{"compound": "γ-TiH", "space_group": "P42/mmc", "system": "at 5 GPa", "method": "GGA-PBEsol", "electronic DOS in a window of about ±0.2 eV centered on the Fermi energy [states/eV per atom]": 0.549, "mean Fermi speed [10⁵ m/s]": 2.646}
{"compound": "trigonal TiS₂ (titanium disulfide)", "space_group": "P-3m1, No. 164", "method": "DFT-LDA", "electronic DOS in a window of about ±0.2 eV centered on the Fermi energy [states/eV per atom]": 0.208, "mean Fermi speed [10⁵ m/s]": 3.567}